Calculations on Pt5Pd3Pb2Ge2 (Pmm2) (at 4.5 GPa) with PBE yield a V/N of 17.3 Å³/atom.

With GFN1-xTB (tight binding), we obtain for wurtzite AlP (P63mc) (-2.4% biaxial strain in the (11-20) plane) a V/N of 20.9 Å³/atom.

Calculations on O3-NiO2 (-1.2% biaxial strain in the (0001) plane) with PBE+D3(BJ) yield a V/N of 10.7 Å³/atom.

Calculations on In3GaN4 (R3m) with PBEsol yield a V/N of 14.5 Å³/atom.